Compound & Case & Functional & Remark & Ground-state intrinsic atomic orbital (IAO) charge on the hafnium atom [e] \\
\hline
amorphous HfO2 on amorphous Al2O3 & Hf atom (bonded to 5 O at 1.98 to 2.25 Å; 2.3 Å from the defect's centre; 2.0 Å into the amorphous HfO2 from the interface) at an O vacancy (charge +2; 3.1 Å into the amorphous HfO2 from the interface) in a stack & HSE & one small model of the interface & 1.62 \\
monoclinic HfO2(001) on amorphous SiO2 & Hf atom (bonded to 6 O at 1.94 to 2.20 Å; 2.1 Å from the defect's centre; 1.2 Å into the monoclinic HfO2 from the interface) at an O vacancy with added 2 H (charge +4; 1.6 Å into the monoclinic HfO2 from the interface) in a stack & HSE & one small model of the interface; the passivant doesn't stay bonded at the defect & 1.64 \\
amorphous HfO2 on amorphous InGaZnO4 & Hf atom (bonded to 5 O at 1.96 to 2.12 Å; 2.9 Å from the defect's centre; 2.2 Å into the amorphous HfO2 from the interface) at an O vacancy with added H (charge +3; 0.2 Å into the amorphous InGaZnO4 from the interface) in a stack & HSE & one small model of the interface; includes a wider rearrangement of the stack; atoms move off their sites; the passivant doesn't stay bonded at the defect & 1.56 \\
orthorhombic Hf0.5Zr0.5O2(100) on amorphous SiO2 & Hf atom (bonded to 6 O at 2.06 to 2.59 Å and 1 Si at 2.68 Å; 1.7 Å from the defect's centre; 1.2 Å into the orthorhombic Hf0.5Zr0.5O2 from the interface) at an O vacancy (charge -2; 0.3 Å into the orthorhombic Hf0.5Zr0.5O2 from the interface) in a stack & HSE & one small model of the interface; the alloy is an ordered stand-in & 1.12 \\